First-principles data

| Compound | Symmetry | Case | Theory | Result |
|---|---|---|---|---|
| Rh₃CuGa₂ | #164 | (112̄0) face | RPBE | RPBE ΔE_ads(*H) -0.45 eV |
| Ho4OsZn3 | Im-3m | (110) surface | RPBE | RPBE ΔE_ads(*H) -0.91 eV |
| NbNi₂Si₂ | #139 | (001) face | RPBE | RPBE ΔE_ads(*H) -0.49 eV; RPBE ΔE_ads(*O) -0.56 eV; hydrogen adsorption energy minus oxygen adsorption energy calculated with the RPBE functional 0.07 eV |